DFT results

Calculations on orthorhombic HfTi2C (100) (Cmmm) (6.9 Å slab) with r²SCAN yield a mean distance to the nearest neighbour of 2.123 Å, a distance between the film's outermost nuclei of 4.801 Å and a shortest distance between two atoms of 2.076 Å.